{"formula": "reduced-density amorphous InGaZnO₄ (ρ = 5.53 g cm⁻³)", "case": "metal with a share of the trapped electrons at interstitial H (charge -1; with two electrons trapped on metals)", "xc": "HSE06 ΔSCF on r²SCAN geometries", "remark": "not checked against measurements; a learned potential made the glass; most sites may ionize in a larger cell; some sites include a lasting rearrangement of the glass; most sites are probably less stable than at charge +1", "1-standard-deviation spread of the Zn 2p XPS chemical shift over the 8 sites at which that atom is zinc [eV]": 0.20}
{"formula": "In-Ga-Zn oxide (amorphous, 1:3:6 metal atomic ratio)", "case": "metal with a share of the trapped electrons at an O vacancy holding one H (charge -1; with two electrons trapped on metals)", "xc": "r²SCAN ΔSCF", "remark": "not checked against measurements; a learned potential made the glass; most sites may ionize in a larger cell; some sites include a lasting rearrangement of the glass; most sites are probably less stable than at charge +1", "1-standard-deviation spread of the Zn 2p XPS chemical shift over the 9 sites at which that atom is zinc [eV]": 0.32}
{"formula": "amorphous indium zinc oxide with an atomic In:Zn ratio of 1:3", "case": "nearest metal to an H on metal at an O vacancy holding one H (charge -1; with two electrons trapped on metals)", "xc": "r²SCAN ΔSCF", "remark": "not checked against measurements; a learned potential made the glass; most sites may ionize in a larger cell; some sites include a lasting rearrangement of the glass; most sites are probably less stable than at charge +1", "1-standard-deviation spread of the Zn 2p XPS chemical shift over the 8 sites at which that atom is zinc [eV]": 0.29}
{"formula": "In-Ga-Zn oxide (amorphous, 3:1:2 metal atomic ratio)", "case": "nearest metal to an H on metal at an O vacancy holding one H (charge -1; with two electrons trapped on metals)", "xc": "HSE06 ΔSCF on r²SCAN geometries", "remark": "not checked against measurements; a learned potential made the glass; some sites may ionize in a larger cell; most sites are probably less stable than at charge +1", "1-standard-deviation spread of the Zn 2p XPS chemical shift over the 4 sites at which that atom is zinc [eV]": 0.16}